DFT results

Ag4ZnCdAl2Te8 in C2 was studied in LDA (remark: doubtful: it includes the strain energy of another functional's geometry), where its energy relative to the composition-weighted average of Ag2ZnAlTe4 and Ag2CdAlTe4 in their I-4 forms equals 0.846 meV/atom.